Calculated properties

LuRu₃C (No. 221) | r2SCAN | density ρ 11.76 g/cm³ | decomposition energy (negative if stable) -35 meV/atom | cohesive energy Ec 6.45 eV atom⁻¹ | density of states at the Fermi level 0.46 per eV per atom
PbSnP₂S₆ (No. 4) | HSE06+D3 | V/N 22 Å^3/atom